Calculated properties

1. Li2SnPoO6 in Pnn2: r2SCAN+rVV10 formation enthalpy -1.58 eV per atom
2. Pt5Sn in No. 193: r²SCAN net magnetic moment μ 0.00 Bohr magnetons per atom
3. SrCaZnF6 in No. 63: r²SCAN atomic volume 14.0 Å³ per atom
4. L1_2 Pd3Y at Y richness 0.36: PBE surface energies in the Wulff construction area fraction of {100} facets 22.2 %
5. ordered Rb0.25K0.75S in No. 5, hydrogen interstitial: r2SCAN+rVV10, against HSE06's band edges donor ionisation energy (E_C − E_D) 2.08 eV, H_i acceptor level above the VBM 1.19 eV, depth of the deepest CTL from the closest band edge 1.19 eV
6. defect chalcopyrite cadmium thiogallate in No. 82, neutral vacancy on the cadmium sublattice, at the Cd-rich extreme: r2SCAN+rVV10 defect formation energy 4.14 eV
7. half-Heusler NbRuSb in No. 216: HSE06 calculated smallest direct gap 2.32 eV
8. KVO2(OH)2 in P212121: r²SCAN net magnetic moment μ 0.00 Bohr magnetons per atom